{"formula": "2H-WSe2", "case": "substitutional As impurity at the Se site", "xc": "r²SCAN+rVV10 with HSE06 band edges", "acceptor ionization energy (0/−) [eV]": 0.09, "(0/−) defect level below the bottom of the conduction band [eV]": 1.41}
{"formula": "Sr2Bi2O2S3", "sg": "C2/m", "case": "H in an interstitial position, defect formation energy minimized over growth conditions", "xc": "r²SCAN with HSE06 band edges", "defect formation energy at mid-gap [eV]": 0.85}
{"formula": "InAlP2", "sg": "I-42d", "case": "V on In's site", "xc": "r²SCAN with HSE06 band edges", "unpaired electron number in the q = +1 state": 1, "unpaired electron number in the q = 0 state": 2, "unpaired electron number in the q = -1 state": 3}
{"formula": "ZnSnSbP", "sg": "Cc", "case": "(110) surface plane, half a plane of Sb termination above Zn, from the bulk band edges", "xc": "r²SCAN+rVV10", "E_vac − E_CBM [eV]": 4.0}
{"formula": "Li2EuGeS4", "sg": "I-42m", "case": "(110) surface plane, half a plane of Li termination above S", "xc": "DFT (r2SCAN)", "surface energy γ [J/m^2]": 0.6}
{"formula": "monoclinic HfO2", "sg": "P21/c", "case": "substitutional C impurity at the O site adjacent to a substitutional C impurity at the O site", "xc": "PBE0", "remark": "C_O–C_O(+4) has rearranged away from the named sites; a level of C_O–C_O may be missing", "(4+/2+) defect level above the top of the valence band [eV]": 2.26}
{"formula": "RbZnBe3F9", "sg": "P-6c2", "case": "substitutional O impurity at the F site, 6k position, fractional coordinates 0.42, 0.28, 0.25", "xc": "r²SCAN with HSE06 band edges", "ZPL of the conduction-band-to-defect transition (initial charge state 0) [eV]": 4.44, "Franck–Condon shift for electron capture at charge 0 [eV]": 1.85, "average phonon energy for electron capture in charge state 0 [meV]": 88, "lower-bound Huang-Rhys factor for capture of an electron by the defect with charge 0": 20.9, "classical barrier height Eb for radiationless electron capture at defect charge 0 [eV]": 0.90, "luminescence peak if a centre of charge 0 captures an electron radiatively [eV]": 2.59}
{"formula": "La2SiO5", "sg": "C2/c", "case": "O vacancy, Wyckoff site 8f, x = 0.02, y = 0.09, z = 0.89", "xc": "hybrid DFT (HSE06)", "remark": "further charges may be stable", "(2+/+) defect level above the top of the valence band [eV]": 3.91, "(2+/+) defect level below the bottom of the conduction band [eV]": 2.38, "(+/0) defect level above the top of the valence band [eV]": 4.87, "donor ionization energy (+/0) [eV]": 1.41, "acceptor ionization energy (0/−) [eV]": 5.94, "(0/−) defect level below the bottom of the conduction band [eV]": 0.34}
{"formula": "Ca3Sn2O7", "sg": "Cmc21", "xc": "DFT (r2SCAN)", "enthalpy of formation [eV atom⁻¹]": -2.6}
{"formula": "Y2FeGaC", "sg": "P4/mmm", "case": "(110) surface plane, FeGaC termination above 2 Y", "xc": "DFT (r2SCAN)", "workfunction [eV]": 4.7}
{"formula": "BiCrO4F", "sg": "C2/m", "case": "(20-1) surface plane, O termination above Bi, from the bulk band edges", "xc": "hybrid DFT (HSE06)", "ionization potential (IP) [eV]": 7.7}
{"formula": "CuAu-I ordered InGaAs2", "sg": "P-4m2", "case": "Si on Ga's site next to Zn on Ga's site, an ordered alloy", "xc": "hybrid DFT (HSE06)", "M_tot (q = 0) [Bohr magnetons]": 0}
{"formula": "V3Se4", "sg": "C2/m", "case": "neutral vanadium vacancy, 2a site (0, 0, 0), V-rich conditions", "xc": "DFT (r2SCAN)", "formation enthalpy [eV]": 2.3}
{"formula": "Sr2DyNbO6", "sg": "P21/c", "case": "substitutional La impurity at the Sr site", "xc": "r²SCAN with HSE06 band edges", "remark": "further charges may be stable", "unpaired electron number in the q = +1 state": 0.00, "unpaired electron number in the q = 0 state": 1}
{"formula": "C14H16Ag2F6N6O8S2", "sg": "C2/m", "case": "(100) surface plane, 2 H termination above 2 C and ON2, from the bulk band edges", "xc": "hybrid DFT (HSE06)", "E_vac − E_CBM [eV]": 2.1}
{"formula": "TiMn2 Laves phase", "case": "(10-10) surface plane, Mn termination above 2 Ti", "xc": "DFT (r2SCAN)", "surface energy γ [J/m^2]": 2.0}
{"formula": "B3 BeS", "case": "neutral Be vacancy, μ_Be at the Be-rich limit", "xc": "DFT (r2SCAN)", "formation enthalpy [eV]": 5.2}
{"formula": "BaSi(PO4)2", "sg": "C2/m", "xc": "DFT (r2SCAN)", "energy above the convex hull [meV per atom]": 0.0, "cohesion energy [eV atom⁻¹]": 5.85, "volumetric mass density [g/cm³]": 3.93}
{"formula": "AgCuAl2O4", "sg": "P-6m2", "case": "Cu vacancy, defect formation energy minimized over growth conditions", "xc": "r²SCAN with HSE06 band edges", "charge-state 0 formation energy (EF at the VB maximum) [eV]": 1.61, "charge-state -1 formation energy (EF at the VB maximum) [eV]": 1.70}
{"formula": "YPt5Al2", "sg": "I4/mmm", "case": "(103) surface plane, half a plane of Y termination above Pt", "xc": "DFT (r2SCAN)", "workfunction [eV]": 3.7}
{"formula": "xenotime YPO4", "sg": "I41/amd", "case": "self-trapped hole", "xc": "DFT (r2SCAN)", "stabilisation energy of the self-trapped state [eV]": 0.53, "height of the level above the top of the valence band [eV]": 1.69, "lattice distortion energy [eV]": 1.16}
{"formula": "β-Sb2O3", "case": "substitutional S impurity at the O site, 8e site at (0.15, 0.06, 0.86), most favorable growth conditions for the defect", "xc": "r²SCAN with HSE06 band edges", "remark": "further charges may be stable", "charge-state +2 formation energy (EF at the VB maximum) [eV]": -0.49, "charge-state +1 formation energy (EF at the VB maximum) [eV]": 0.08, "charge-state 0 formation energy (EF at the VB maximum) [eV]": 0.67}
{"formula": "CaNiSiN", "sg": "P4/nmm", "case": "(100) surface plane, CaNiSiN termination above CaNiSiN", "xc": "DFT (r2SCAN)", "tensile surface stress τ averaged over in-plane directions [N/m]": 0.1}
{"formula": "kyanite-type Al2GeO5", "sg": "P-1", "case": "(100) surface plane, O (out of AlO2) termination above AlO (out of AlO2) and O, from the bulk band edges", "xc": "DFT (r2SCAN)", "E_vac − E_CBM [eV]": 3.6}
{"formula": "Mg3TeSe2", "sg": "Cc", "case": "(010) surface plane, MgTeSe termination above Mg", "xc": "r²SCAN+rVV10", "surface energy γ [J/m^2]": 0.5}
{"formula": "cubic Y2O3", "case": "substitutional Ge impurity at the Y site adjacent to an O self-interstitial", "xc": "hybrid DFT (HSE06)", "(2+/+) defect level above the top of the valence band [eV]": 0.68, "(2+/+) defect level below the bottom of the conduction band [eV]": 4.98}
{"formula": "Ti2Ni2Ir2ZnAl", "sg": "P-4m2", "case": "(112) surface plane, Ti2Ni2Ir2ZnAl termination above Ti2Ni2Ir2ZnAl", "xc": "DFT (r2SCAN)", "perpendicular relaxation of the outermost nickel atoms away from the slab's central plane [Å]": -0.14, "perpendicular relaxation of the outermost titanium atoms away from the slab's central plane [Å]": -0.06, "perpendicular relaxation of the outermost zinc atoms away from the slab's central plane [Å]": 0.15, "perpendicular relaxation of the outermost aluminum atoms away from the slab's central plane [Å]": 0.09}
{"formula": "SrCo2GeN", "sg": "Cmcm", "case": "(001) surface plane, half a plane of SrGe termination above Co", "xc": "DFT (r2SCAN)", "perpendicular relaxation of the outermost strontium atoms away from the slab's central plane [Å]": 0.00, "perpendicular relaxation of the outermost germanium atoms away from the slab's central plane [Å]": -0.28}
{"formula": "VFe4AlSi2", "sg": "R-3m", "case": "(0001) surface plane, half a plane of Fe termination above Si, from the bulk band edges", "xc": "DFT (r2SCAN)", "ionization potential (IP) [eV]": 4.4}
{"formula": "CsAgHfTe3", "sg": "P21/m", "case": "substitutional Nb impurity at the Hf site, defect formation energy minimized over growth conditions", "xc": "r²SCAN+rVV10 with HSE06 band edges", "charge-state +1 formation energy (EF at the VB maximum) [eV]": 0.56, "charge-state 0 formation energy (EF at the VB maximum) [eV]": 0.55, "charge-state -1 formation energy (EF at the VB maximum) [eV]": 1.22, "charge-state -2 formation energy (EF at the VB maximum) [eV]": 2.40}
{"formula": "Nb6SbTe", "sg": "Pm-3", "case": "(110) surface plane, half a plane of SbTe termination above 2 Nb", "xc": "DFT (r2SCAN)", "workfunction [eV]": 4.1}
{"formula": "diamond cubic Si", "sg": "Fd-3m", "case": "Er on Si's site", "xc": "r²SCAN with HSE06 band edges", "zero-phonon line energy E_ZPL for capture of a hole by the defect with charge -1 [eV]": 0.76, "relaxation energy for hole capture in charge state -1 [eV]": 0.23, "average phonon energy for hole capture in charge state -1 [meV]": 24, "HR factor S, lower limit (h⁺ capture, charge state -1)": 9.7, "classical barrier for nonradiative hole capture in charge state -1 [eV]": 0.29, "peak emission energy Eem for hole capture at charge -1 (if radiative) [eV]": 0.52}